First-principles data

CdAl₂Cl₈ in Pc, monoclinic
functional: r²SCAN+rVV10
calculated bandgap: 4.58 eV